Calculated properties

- C$_{10}$H$_8$N$_6$O$_4$Tl$_2$ in P2$_1$/c: r2SCAN+rVV10 heat of formation -0.12 eV atom⁻¹
- MgBi in P2$_1$2$_1$2$_1$: HSE computed min. direct gap 0.32 eV, computed band gap with SOC 0.00 eV
- C$_7$H$_4$CoO$_2$S in C2/c: r2SCAN+rVV10 in-plane electron effective mass 3.1 m0, m$_e$* (DOS) 4.2 m0, effective density of states in the conduction band at 300 K 2.2e+20 cm^-3, energy separation to the next conduction band of the same spin 0.05 eV, hole effective mass 9.0 m0, effective mass of holes within the layers 6.0 m0
- V3AlC in Cmcm: r²SCAN V–C nearest-neighbor distance 1.99 angstrom, V–Al nearest-neighbor distance 2.59 angstrom
- Y8Co in P-62m: r²SCAN heat of formation 0.03 eV atom⁻¹
- Zr$_6$PdC$_4$ in Cmcm: r²SCAN computed energy band gap 0.00 eV
- C$_{10}$H$_{12}$F$_8$ in P2$_1$/c: r2SCAN+rVV10 hull distance 176 meV/atom, cohesive energy (E$_{coh}$) 4.50 eV atom⁻¹, mass per unit volume 1.86 g/cm^3
- YZrMn$_4$Ge$_4$ in P4/mmm: r²SCAN (remark: metallic, and in good metals electrons carry most of the heat) B/G 1.89, longitudinal acoustic velocity 4.87 km s⁻¹, transverse acoustic velocity 2.71 km s⁻¹, average sound velocity 3.02 km s⁻¹, Θ$_D$ 348 K, minimal lattice thermal conductivity (k$_{min}$) 0.86 W/m·K